DFT results

amorphous In-Ga-Zn oxide (In:Ga:Zn = 1:3:6), O atom (bonded to 1 Ga and 2 Zn; to 1 In, 1 Ga and 2 Zn without the defect; 3.74 Å from the defect) at interstitial H (charge -1; as a hydroxyl; nearest metals Ga at 2.4 Å, Zn at 2.6 Å, In at 2.7 Å, In at 2.7 Å and Zn at 3.0 Å)
functional: r2SCAN
remark: not checked against measurements; a learned potential made the glass; metals trap two of the electrons, and in HSE06 such forms are almost never as stable as charge +1; without the cell's charged background, about 0.2 eV higher per unit of positive charge; with the core hole its sign may differ
O 1s binding energy shift in the initial-state approximation, relative to the O mean in the pristine film: -0.30 eV
ΔEB(O 1s, initial state) with respect to the same site in the defect-free cell: -0.66 eV

a-InGaZnO₄ (cooling rate 3 K/ps), O atom (bonded to 2 In, 1 Ga and 1 Zn; 3.05 Å from the defect) at an O vacancy (charge +2; the missing O was bonded to 1 In and 2 Ga; nearest metals Ga at 2.2 Å, In at 2.5 Å, Ga at 2.7 Å, Ga at 3.2 Å and In at 3.7 Å)
functional: r2SCAN
remark: not checked against measurements; a learned potential made the glass; includes a lasting rearrangement of the glass; without the cell's charged background, about 0.2 eV higher per unit of positive charge; with the core hole its sign may differ
O 1s binding energy shift in the initial-state approximation, relative to the O mean in the pristine film: -0.05 eV
ΔEB(O 1s, initial state) with respect to the same site in the defect-free cell: -0.11 eV

a-In–Ga–Zn–O with cation ratio In:Ga:Zn = 1:1:2, O atom (bonded to 1 In and 3 Zn; 3.41 Å from the defect) at an O vacancy holding two H (charge +2; as one H on metal and a hydroxyl; the missing O was bonded to 1 In, 1 Ga and 2 Zn; nearest metals In at 2.0 Å, Zn at 2.2 Å, Zn at 2.4 Å, Ga at 2.6 Å and Zn at 3.5 Å)
functional: r2SCAN
remark: not checked against measurements; a learned potential made the glass; includes a lasting rearrangement of the glass; without the cell's charged background, about 0.2 eV higher per unit of positive charge; with the core hole its sign may differ
O 1s binding energy shift in the initial-state approximation, relative to the O mean in the pristine film: 0.17 eV
ΔEB(O 1s, initial state) with respect to the same site in the defect-free cell: 0.02 eV

a-InGaO (In:Ga = 3:1), O atom (bonded to 3 In; 3.03 Å from the defect) at an O vacancy holding one H (charge +1; as H on metal; the missing O was bonded to 1 In and 2 Ga; nearest metals Ga at 1.8 Å, Ga at 2.2 Å, In at 2.3 Å, In at 3.2 Å and Ga at 3.2 Å)
functional: r2SCAN
remark: not checked against measurements; a learned potential made the glass; without the cell's charged background, about 0.2 eV higher per unit of positive charge; with the core hole its sign may differ
O 1s binding energy shift in the initial-state approximation, relative to the O mean in the pristine film: -0.36 eV
ΔEB(O 1s, initial state) with respect to the same site in the defect-free cell: 0.12 eV

a-InGaO (In:Ga = 1:2), O atom (neighbours Ga at 1.83 Å (which has 4 O), Ga at 1.86 Å (4 O), Ga at 1.94 Å (3 O); 3.0 Å from the defect) at an O vacancy (charge 0; the missing O was bonded to 1 In and 2 Ga; nearest metals Ga at 1.6 Å, Ga at 1.7 Å, In at 2.2 Å, In at 3.3 Å and Ga at 3.5 Å)
functional: r2SCAN
remark: not checked against measurements; a learned potential made the glass; with the core hole its sign may differ
O 1s binding energy shift in the initial-state approximation, relative to the O mean in the pristine film: 0.14 eV
ΔEB(O 1s, initial state) with respect to the same site in the defect-free cell: -0.24 eV

amorphous In-Ga-Zn oxide (In:Ga:Zn = 2:2:1), O atom (bonded to 2 In and 1 Ga; 2.62 Å from the defect) at interstitial H (charge +1; as a hydroxyl; nearest metals Ga at 2.3 Å, Zn at 2.5 Å, Zn at 2.9 Å, In at 3.0 Å and In at 3.1 Å)
functional: r2SCAN
remark: not checked against measurements; a learned potential made the glass; without the cell's charged background, about 0.2 eV higher per unit of positive charge; with the core hole its sign may differ
O 1s binding energy shift in the initial-state approximation, relative to the O mean in the pristine film: -0.36 eV
ΔEB(O 1s, initial state) with respect to the same site in the defect-free cell: 0.06 eV

a-In–Ga–Zn–O with cation ratio In:Ga:Zn = 2:3:1, O atom (neighbours Ga at 1.91 Å (which has 4 O), Zn at 2.08 Å (4 O), In at 2.25 Å (5 O), In at 2.31 Å (5 O); 2.26 Å from the defect) at an O vacancy (charge +2; the missing O was bonded to 1 In and 2 Ga; nearest metals In at 2.2 Å, Ga at 2.2 Å, Ga at 2.3 Å, In at 3.4 Å and Zn at 3.4 Å)
functional: r2SCAN
remark: not checked against measurements; a learned potential made the glass; without the cell's charged background, about 0.2 eV higher per unit of positive charge; with the core hole its sign may differ
O 1s binding energy shift in the initial-state approximation, relative to the O mean in the pristine film: 0.73 eV
ΔEB(O 1s, initial state) with respect to the same site in the defect-free cell: 1.07 eV

a-InGaO (In:Ga = 1:1), O atom (bonded to 1 In and 2 Ga; 3.92 Å from the defect) at interstitial H (charge -1; as a hydroxyl; nearest metals Ga at 2.3 Å, In at 2.5 Å, In at 2.8 Å, In at 3.1 Å and In at 3.4 Å)
functional: r2SCAN
remark: not checked against measurements; a learned potential made the glass; metals trap two of the electrons, and in HSE06 such forms are almost never as stable as charge +1; includes a lasting rearrangement of the glass; without the cell's charged background, about 0.2 eV higher per unit of positive charge; with the core hole its sign may differ
O 1s binding energy shift in the initial-state approximation, relative to the O mean in the pristine film: 0.53 eV
ΔEB(O 1s, initial state) with respect to the same site in the defect-free cell: 0.13 eV